DFT results

r2SCAN+rVV10 gives the etch step (*O)3SiF + HF(g) → (*O)2SiF2 + *OH (HF breaking the Si-O back bond, with a neighbouring group of the surface as the proton's relay) on α-cristobalite SiO$_{2}$(101) with 4.9 single Si-OH groups per nm² (1.63 nm² cell) (remark: not checked against measurements) an adsorption energy before reaction (negative if bound) of -0.67 eV, a reaction energy (from the separated reactants to the product) of 0.21 eV and a reaction energy (from the separated reactants to the product, at the best site found) of -0.47 eV.

r2SCAN+rVV10 predicts that the etch step F2(g) → F (on a further Si and a further Si) + F (on a further Si), with the surface's Si-Si parted (the first reaction of F2 near the Si-Si back bond of (*Si)SiF3; once the site has reacted with 2 F2; Ge in place of one of the site's Si neighbours) on mono-F-terminated Si(100)-(2×1) (one F bonded to each dimer atom) (1.18 nm² cell) (remark: not checked against measurements) has an adsorption energy before reaction (negative if bound) of -0.16 eV.